(001)-oriented Fe surface [Fm-3m], slab thickness = 15.3 Å
functional: PBEsol
remark: doubtful
E_vac − EF: 5.04 eV
expt.: Fe (Im-3m): work function = 4.4 eV ((001) face, approximate value)

(100)-oriented YCuAsP surface [P4/nmm], slab thickness = 5.7 Å
functional: r2SCAN
E_vac − EF: 4.42 eV

RuCS [Pmn21], (100) surface, 7.1 Å film
functional: PBE
E_vac − EF: 4.69 eV

BSb, (110)-oriented film, thickness ~8 Å, N replacing the outermost Sb atoms
functional: PBE
E_vac − EF: 5.39 eV

(001)-oriented ordered NiGe0.5Si0.5 surface [P21/m], slab thickness = 5.7 Å
functional: PBEsol
E_vac − EF: 4.38 eV

(110)-oriented PtPdGeSi surface [Pmc21], slab thickness = 9.3 Å
functional: r2SCAN
E_vac − EF: 4.89 eV

(001)-oriented B20 PtAl surface [P213], slab thickness = 4.9 Å
functional: PBEsol
E_vac − EF: 4.80 eV

(11-20)-oriented TaW2N3 surface [P-6m2], slab thickness = 4.4 Å
functional: r²SCAN+SOC
E_vac − EF: 4.19 eV

Ta [Im-3m], (111) surface, 7.6 Å film
functional: PBEsol
E_vac − EF: 3.84 eV
expt.: work function = 4 eV (bcc, single crystal, (111) face, thermionic emission)

(010)-oriented Hf2Ta3C5 surface [Immm], slab thickness = 6.8 Å
functional: PBEsol
E_vac − EF: 3.52 eV

(001)-oriented face-centered cubic Cu surface, slab thickness = 7.3 Å
functional: r2SCAN
E_vac − EF: 4.52 eV
expt.: work function = 4.6 eV (single crystal, (001) face)

(100)-oriented TiNiGe2 surface [Pmn21], slab thickness = 9.8 Å
functional: r2SCAN
E_vac − EF: 4.36 eV

(11-20)-oriented MgFeB4 surface [P6/mmm], slab thickness = 6.0 Å
functional: PBE
E_vac − EF: 4.44 eV

Ru [Fm-3m], (111) surface, 19.6 Å film
functional: PBEsol
E_vac − EF: 5.07 eV
expt.: Ru (hexagonal close packed, P63/mmc): work function = 4.71 eV

ordered BaGe0.5Si0.5, (010)-oriented film, film thickness ~8 Å, plane indexed on the ordered lattice
functional: PBE+D3(BJ)
E_vac − EF: 3.05 eV

TaNbC2 [C2/m], (100) surface, 17.8 Å film
functional: PBEsol
E_vac − EF: 3.74 eV

(110)-oriented Cu4Zn surface [I4/m], slab thickness = 12.3 Å
functional: revPBE
E_vac − EF: 3.81 eV

WO2, P substituting for O in a sheet, 7.14% P
functional: r2SCAN
remark: doubtful
E_vac − EF: 7.07 eV

AgTe2Se [I4/mmm], (100) surface, 8.8 Å film
functional: PBE
E_vac − EF: 4.62 eV

TaAs [I41md], (100) surface, 8.6 Å film
functional: HSEsol
remark: doubtful: the step to a band edge, which was taken from another method's bands, may not hold here
E_vac − EF: 5.07 eV

(100)-oriented PdPtSi2 surface [Pmn21], slab thickness = 3.6 Å
functional: revPBE
E_vac − EF: 4.80 eV

(001)-oriented Pt2Mo-type VNi2 surface, slab thickness = 15.0 Å
functional: PBE
E_vac − EF: 4.54 eV

(11-20)-oriented NiCu surface [P-6m2], slab thickness = 8.6 Å
functional: PBEsol
E_vac − EF: 4.66 eV

(10-10)-oriented Na2Li4InSb surface [R-3m], slab thickness = 5.6 Å
functional: PBEsol
E_vac − EF: 2.94 eV

NbW2S6, neutral S-site vacancy (V_{S}) (next to 2 Nb and 1 W) in a sheet, supercell size: 27 atoms
functional: PBEsol
remark: doubtful
E_vac − EF: 5.80 eV

(001)-oriented orthorhombic LaTiO3 surface [Pnma], slab thickness = 5.5 Å
functional: PBE
E_vac − EF: 2.21 eV

C, N at a substitutional site (N_{C}) in a sheet, in-plane strain εxx = εyy = +1.5%, 5.56% N
functional: PBEsol
E_vac − EF: 3.47 eV

InBiPBr, S-for-Br substitution (S_{Br}) in a sheet, in-plane strain εxx = εyy = +2%, 25% S
functional: PBE
remark: doubtful
E_vac − EF: 5.35 eV

(100)-oriented RuIr surface [C2/m], slab thickness = 8.8 Å
functional: revPBE
E_vac − EF: 5.30 eV

(110)-oriented Au5Ag surface [C2/m], slab thickness = 5.4 Å
functional: r2SCAN
E_vac − EF: 4.95 eV

PdNb2S6 [C2/m], two-dimensional crystal, 1L nanosheet
functional: LDA
E_vac − EF: 5.96 eV

(0001)-oriented BaPb3 surface [R-3m], slab thickness = 5.7 Å
functional: PBE
E_vac − EF: 2.24 eV